compound	space group	case	theory	result
full-Heusler Co₂MnGa	-	u: 3.0, double counting: fixed, bands: pbesol, kelvin: 600	PBEsol+DMFT at 600 K with U = 3 eV and a fixed double counting	proportion of states on the magnetic ions at the poorer edge of the DMFT band gap, defined as 0 if the gap is absent or set by a broad band 0.00 %
PdPS (palladium phosphide sulfide)	Pbcn, no. 60	-	r²SCAN+rVV10	decomposition energy for release of solid S 0.52 eV per S atom; mass of sulfur liberated in step 1 relative to initial sample mass 18.9 %